First-principles data

monoclinic CoNi3Ge2Si2 (Pm) (+1% uniaxial strain parallel to [001]) was studied in r²SCAN+rVV10, where its calculated energy band gap equals 0.0 eV.

Within GFN1-xTB (tight binding), alpha-Sn (Fd-3m) (+0.8% uniaxial strain parallel to [001]) is found to have a lowest zone-centre optic mode frequency (negative when imaginary) of 213.5 cm⁻¹.

Within revPBE, Ba3SnS5 (I4/mcm) is found to have a calculated smallest valence-to-conduction band gap at the same k-point of 1.691 eV.

Zn3S2Se (C222) (-1.2% uniaxial strain along [010]) was studied in GGA-PBE, where its energy relative to the unstrained structure equals 0.968 meV/atom and its uniaxial stress σ (positive in tension) equals -1.045 GPa.

Within r²SCAN+rVV10, hexagonal vanadium nitride (VN) (P6_3/mmc) is found to have a mean density of states in a window of roughly ±0.2 eV centred on E_F of 0.374 states/eV per atom.

CsLiZnF4 (P4/mmm) (at 8 GPa) was studied in GGA-PBE, where its mean atomic volume equals 15 Å^3/atom.

Within PET-OMAD-S (machine-learned potential), tetragonal sodium lithium telluride (NaLiTe) (P4/nmm) is found to have a stiffness matrix element C44 of 14.77 GPa, a VRH Poisson's ratio of 0.245, an isotropic aggregate V_P of 3.472 km s⁻¹, an aggregate shear-wave velocity V_S of 2.017 km s⁻¹ and a θ_D from the mean sound velocity of 229.6 K.

Within GGA-PBEsol, monoclinic ordered Sc0.5Al0.5N (C2/m) is found to have a lowest zone-centre optic mode frequency (negative when imaginary) of 217.4 cm⁻¹ and a direction-averaged optical dielectric constant of 8.097.